Calculated properties

When Sc3Pd2Au3 intermetallic [P-62m] is calculated with r²SCAN, the colour CIELAB (L*) is 76, the colour CIELAB (a*) is -2, the colour CIELAB (b*) is 4 and the colour CIELAB (C*) is 5.
We ran r²SCAN on potassium zinc fluoride (K3Zn2F9) [P-3m1] and found that its colour CIELAB (L*) is 19, its colour CIELAB (a*) is 22, its colour CIELAB (b*) is -5 and its colour CIELAB (C*) is 23.
We ran r²SCAN on lanthanum nickel silicide (La3Ni2Si2) [Immm] and found that its colour CIELAB (L*) is 76, its colour CIELAB (a*) is 1, its colour CIELAB (b*) is 1 and its colour CIELAB (C*) is 2.
We ran r²SCAN on iron zinc carbide (Fe6Zn2C) [P4/mmm] and found that its colour CIELAB (L*) is 78, its colour CIELAB (a*) is 4, its colour CIELAB (b*) is 5 and its colour CIELAB (C*) is 6.
We ran r²SCAN on Sc5Pt4Cu intermetallic [P4/mmm] and found that its colour CIELAB (L*) is 75, its colour CIELAB (a*) is 4, its colour CIELAB (b*) is 32 and its colour CIELAB (C*) is 32.
When AuSnSe2 [R-3m] is calculated with r2SCAN+rVV10, the colour CIELAB (L*) is 60, the colour CIELAB (a*) is 2, the colour CIELAB (b*) is 0.00 and the colour CIELAB (C*) is 2.
When Cu4Au3Zn4 intermetallic [Immm] is calculated with r²SCAN, the colour CIELAB (L*) is 90, the colour CIELAB (a*) is 0.00, the colour CIELAB (b*) is 24 and the colour CIELAB (C*) is 24.
When strontium iridium gallium boride (Sr2Ir2Ga2B) [C2/m] is calculated with r²SCAN, the colour CIELAB (L*) is 70, the colour CIELAB (a*) is 2, the colour CIELAB (b*) is -2 and the colour CIELAB (C*) is 3.
We ran r2SCAN+rVV10 on Y6SnTe3S2 [C2/m] and found that its colour CIELAB (L*) is 64, its colour CIELAB (a*) is -1, its colour CIELAB (b*) is 2 and its colour CIELAB (C*) is 2.
When yttrium magnesium zirconium nitride (Y2MgZrN) [P4/mmm] is calculated with r²SCAN, the colour CIELAB (L*) is 73, the colour CIELAB (a*) is -3, the colour CIELAB (b*) is -3 and the colour CIELAB (C*) is 4.
We ran r²SCAN on HfTi5Fe6 intermetallic [Cmmm] and found that its colour CIELAB (L*) is 81, its colour CIELAB (a*) is 1, its colour CIELAB (b*) is 0.00 and its colour CIELAB (C*) is 1.
When Ca2Pd3GeSi4 [P-4m2] is calculated with r²SCAN, the colour CIELAB (L*) is 78, the colour CIELAB (a*) is 1, the colour CIELAB (b*) is 7 and the colour CIELAB (C*) is 7.
We ran r²SCAN on La5AgAu4 intermetallic [P4/mmm] and found that its colour CIELAB (L*) is 84, its colour CIELAB (a*) is -9, its colour CIELAB (b*) is 15 and its colour CIELAB (C*) is 17.
When VAgAl intermetallic [P4/nmm] is calculated with r²SCAN, the colour CIELAB (L*) is 77, the colour CIELAB (a*) is 2, the colour CIELAB (b*) is 0.00 and the colour CIELAB (C*) is 2.
We ran r²SCAN on Sc4AgZn3 [R-3m] and found that its colour CIELAB (L*) is 73, its colour CIELAB (a*) is 2, its colour CIELAB (b*) is 0.00 and its colour CIELAB (C*) is 2.
We ran r²SCAN on LaSc3Ga4 intermetallic [Pmma] and found that its colour CIELAB (L*) is 80, its colour CIELAB (a*) is 0.00, its colour CIELAB (b*) is -1 and its colour CIELAB (C*) is 1.
When CaY5N6 [C2/m] is calculated with r²SCAN, the colour CIELAB (L*) is 53, the colour CIELAB (a*) is 0.00, the colour CIELAB (b*) is 2 and the colour CIELAB (C*) is 2.
When YCu12 intermetallic [I4/mmm] is calculated with r²SCAN, the colour CIELAB (L*) is 82, the colour CIELAB (a*) is 3, the colour CIELAB (b*) is 4 and the colour CIELAB (C*) is 5.
We ran r²SCAN on Cu2Au5Zn2 intermetallic [C2/m] and found that its colour CIELAB (L*) is 89, its colour CIELAB (a*) is 2, its colour CIELAB (b*) is 12 and its colour CIELAB (C*) is 12.
We ran r²SCAN on La2C2O [C2/c] and found that its colour CIELAB (L*) is 66, its colour CIELAB (a*) is 4, its colour CIELAB (b*) is 22 and its colour CIELAB (C*) is 22.
When FeCu5Ga2 intermetallic [P4/mmm] is calculated with r²SCAN, the colour CIELAB (L*) is 84, the colour CIELAB (a*) is -2, the colour CIELAB (b*) is 5 and the colour CIELAB (C*) is 6.
When Mg7Rh2In2 intermetallic [Immm] is calculated with r²SCAN, the colour CIELAB (L*) is 81, the colour CIELAB (a*) is 0.00, the colour CIELAB (b*) is -2 and the colour CIELAB (C*) is 2.
We ran r²SCAN on ordered Zr1.5Ti0.5Pd [P4mm] and found that its colour CIELAB (L*) is 83, its colour CIELAB (a*) is 1, its colour CIELAB (b*) is 3 and its colour CIELAB (C*) is 4.
We ran r²SCAN on YPd4Ga8 intermetallic [I4/mmm] and found that its colour CIELAB (L*) is 82, its colour CIELAB (a*) is 0.00, its colour CIELAB (b*) is 4 and its colour CIELAB (C*) is 4.